First-principles data

a film of body-centered tetragonal In (110) on trigonal Rb2PtC2 (10-10) was studied in r2SCAN+rVV10 with HSE06 band edges (remark: this method failed a lab check: a barrier's change between two metals on one substrate), where its electron barrier equals 1.16 eV and its hole barrier equals 0.324 eV.

Within r2SCAN+rVV10 with HSE06 band edges, a film of hexagonal Tm (0001) on hexagonal GaN (0001)B, coincidence cell 4 (remark: this method failed a lab check: a barrier's change between two metals on one substrate; 4f levels left out) is found to have an electron barrier of 0.877 eV and a hole barrier of 2.32 eV.

a film of cubic Ir (100) on cubic SnF3 (100) was studied in r2SCAN+rVV10 with HSE06 band edges (remark: this method failed a lab check: a barrier's change between two metals on one substrate), where its electron barrier equals 2.88 eV and its hole barrier equals 1.10 eV.

Fm-3m TiN(100) on F-43m ZnS(110) was studied in r2SCAN+rVV10 with HSE06 band edges (remark: this method failed a lab check: a barrier's change between two metals on one substrate), where its electron barrier equals 0.694 eV and its hole barrier equals 2.71 eV.

Within r2SCAN+rVV10 with HSE06 band edges, Rh (001) bonded to CaTiO3 (100) (orthorhombic perovskite type) is found to have an electron barrier of 0.469 eV.

GaAs (110) with a Sb overlayer was studied in r2SCAN with HSE06 band edges (remark: this method failed a lab check: a barrier's change between two contacts on one III–V crystal; this method failed a lab check: a barrier's change between two nitrides or other such compounds on Si or Ge), where its electron barrier equals 0.605 eV and its hole barrier equals 0.621 eV. Measurements on Sb on GaAs find a Schottky barrier for electrons of 0.86 eV (300 K, n-type; average where reported values spread) and a Schottky barrier for holes of 0.66 eV (p-type, no Ga interlayer).

Within r2SCAN+rVV10 with HSE06 band edges, Pm-3n V3Sn(100) on P21/m Zn3Mo2O9(10-2) (remark: this method failed a lab check: a barrier's change between two metals on one substrate) is found to have an electron barrier of 1.11 eV and a hole barrier of 3.29 eV.

Within r2SCAN with HSE06 band edges, ZnS (110) with a C49-TiSi2 overlayer (remark: this method failed a lab check: a barrier's change between two contacts on one III–V crystal; this method failed a lab check: a barrier's change between two nitrides or other such compounds on Si or Ge) is found to have an electron barrier of 1.29 eV and a hole barrier of 2.07 eV.